Compound	Case	Functional	Remark	Resistivity of a 5 nm wide square wire at 295 K [micro-ohm cm]	Resistivity of a 10 nm wide square wire at 295 K [micro-ohm cm]	Resistivity of a 20 nm wide square wire at 295 K [micro-ohm cm]	Resistivity of a 50 nm wide square wire at 295 K [micro-ohm cm]
D011 Al3Ni	averaged over orientations, single crystal with fully diffuse surfaces	PBEsol + a Boltzmann size-effect model	not checked against measurements; its bulk resistivity comes from a calculation that missed its lab check	44.1	28.5	20.4	15.6